Computed values

We ran r²SCAN on HSE06 geometries on Y on the Ge site complexed with Y on the Ge site in alpha-quartz germanium dioxide (P3$_{1}$21) (charge -1, spin 1/2, about C1 symmetry, nucleus: Ge with 4 O at 1.73 to 1.77 Å, 2.81 Å from the atom with the most spin) (remark: this charge is never the stable one) and found that its ⁷³Ge quadrupolar coupling constant is -24.0 MHz and its ∫(ρ↑ − ρ↓) dV over the atom's Voronoi cell is -0.004 electrons.